Calculated properties

crystal, symmetry, system, method, remark, result
Y3Sb2Se(11-20), P-3m1, 8.5 Å thick layer, DFT-PBEsol, -, specific surface energy 1.07 J/m^2
FeCo5Ga2, I4/mmm, "Al substituting for Ga, 1 in 8", DFT-r2SCAN, -, energy of substitution -0.63 eV
SbAsTe3, C2/m, "ultrathin sheet, 2-layer", HSE03, -, calculated smallest direct gap 0.619 eV
WCo2Ni(100), I-4m2, 7.1 Å thick layer, DFT-PBEsol, -, average DOS within approximately ±0.2 eV of the Fermi level 1.217 states/eV per atom; spin polarisation of the electronic states near the Fermi level -29.56 %; largest on-site spin moment 1.416 μ_B
Sc3RhCo2(110), P4/mmm, 8.8 Å thick layer, DFT-r2SCAN, -, calculated band gap 0.00 eV
YSc5P6, C2/m, "(010) surface, 11.3 Å film", DFT-PBEsol, -, average DOS within approximately ±0.2 eV of the Fermi level 0.276 states/eV per atom
Sr5SSe4(100), I4/mmm, 4.4 Å thick layer, DFT-HSE06, -, specific surface energy 0.64 J/m^2
Nb2MoCrN4, Pm, -, DFT-HSE06, -, largest on-site spin moment 2.571 μ_B
HfTiCr4, F-43m, "neutral antisite Cr on the Ti sublattice (CrTi), pure-element reservoirs, 24-atom supercell", DFT (LDA), doubtful: it includes the strain energy of another functional's geometry, formation energy E_f 1.58 eV
Ca3RhCu(001), Pmmn, 12.9 Å thick layer, r2SCAN+SOC, -, work function φ 3.23 eV
Ga3AlSb4, Pm, "neutral vacancy on the Sb sublattice (VSb) (site 2 of 4), pure-element reservoirs, 32-atom supercell", TM, doubtful: it includes the strain energy of another functional's geometry, formation energy E_f 2.96 eV
HfZrSn2Se8, P3m1, "Sb-on-Se substitution (SbSe) (site 7 of 8), on 1 of 32 sublattice sites", r2SCAN+D3(BJ), -, energy of substitution 2.84 eV